- cubic Cu (copper) [Fm-3m, no. 225], Br interstitial (Br_i), in 1 bar HBr + 1 bar H2, provided no compound precipitates: PBEsol on rescaled r2SCAN geometries (remark: not checked against measurements; the small cell strains the interstitial, raising its energy) log₁₀ solubility of Br (Br/host atomic ratio) at 100 °C -84.4, log₁₀ solubility of Br (Br/host atomic ratio) at 400 °C -48.4, log₁₀ solubility of Br (Br/host atomic ratio) at 800 °C -31.6
- cubic TaC (tantalum monocarbide) [Fm-3m, no. 225], Br interstitial (Br_i), Br on the C site with the host atom pushed off it, p(Br2) = 1 bar, assuming no compound formation: PBEsol on rescaled r2SCAN geometries (remark: not checked against measurements; the small cell strains the interstitial, raising its energy) log₁₀ solubility of Br (Br/host atomic ratio) at 100 °C -144.6, log₁₀ solubility of Br (Br/host atomic ratio) at 400 °C -82.1, log₁₀ solubility of Br (Br/host atomic ratio) at 800 °C -53.1
- cubic Ta (tantalum metal) [Im-3m, no. 229], Br interstitial (Br_i), at 1 bar Br2, assuming no compound formation: PBEsol on rescaled r2SCAN geometries (remark: not checked against measurements) log₁₀ solubility of Br (Br/host atomic ratio) at 100 °C -57.0, log₁₀ solubility of Br (Br/host atomic ratio) at 400 °C -33.7, log₁₀ solubility of Br (Br/host atomic ratio) at 800 °C -22.8
- Ru2Al3 [I4/mmm], interstitial Br, under 1 bar of Br2, if no compound forms: r2SCAN+rVV10 on rescaled r2SCAN geometries (remark: not checked against measurements; the small cell strains the interstitial, raising its energy) log₁₀ solubility of Br (Br/host atomic ratio) at 100 °C -89.0, log₁₀ solubility of Br (Br/host atomic ratio) at 400 °C -51.8, log₁₀ solubility of Br (Br/host atomic ratio) at 800 °C -34.5
- trigonal Ni2Al3 intermetallic [P-3m1, no. 164], Br interstitial (Br_i), Br on the Ni site with the host atom pushed off it, p(HBr) = p(H2) = 1 bar, assuming no compound formation: RPBE on rescaled r2SCAN geometries (remark: not checked against measurements; the lowest interstitial has a host atom off its site, which may take a high barrier to reach) log₁₀ solubility of Br (Br/host atomic ratio) at 100 °C -55.7, log₁₀ solubility of Br (Br/host atomic ratio) at 400 °C -32.9, log₁₀ solubility of Br (Br/host atomic ratio) at 800 °C -22.2
- CoSi [P213], interstitial Br, under 1 bar each of HBr and H2, if no compound forms: RPBE on rescaled r2SCAN geometries (remark: not checked against measurements; the small cell strains the interstitial, raising its energy) log₁₀ solubility of Br (Br/host atomic ratio) at 100 °C -150.7, log₁₀ solubility of Br (Br/host atomic ratio) at 400 °C -85.9, log₁₀ solubility of Br (Br/host atomic ratio) at 800 °C -55.8